Computed values

C vacancy with added H near the interface of nitrided SiO2 on the polar faces of 4H-SiC, 3.8 Å into the 4H-SiC from interface 1, the Si face, (0001), of 4H-SiC against nitrided SiO2
functional: TASK
remark: one site in one model; the passivant doesn't stay bonded at the defect; the defect moves or rebonds away from this site; the same calculation in HSE06 missed its lab check
transition level above valence band of 4H-SiC (0/-1): 2.11 eV